First-principles data

- cubic TaCo<sub>2</sub>Al [Fm-3m, no. 225]: DFT-PBEsol magnetic moment per atom 0.49 μB/atom; vs lab value: saturation moment per atom = 0.375 μB (L2_1)
- monoclinic IrSiTe [P2<sub>1</sub>/c, no. 14]: LAK (remark: doubtful: it includes the strain energy of another functional's geometry) E<sub>form</sub> -0.47 eV atom⁻¹
- orthorhombic Li<sub>2</sub>SrPH [Cmcm, no. 63]: DFT (r2SCAN) polycrystalline shear wave velocity 3.563 km s⁻¹, Debye temperature (elastic) 460.9 K
- hexagonal Pt6VW [P-6m2, no. 187]: hybrid DFT (HSE06) near-Fermi-level density of states (DOS, window half-width ≈ 0.4 eV) 0.448 states/eV per atom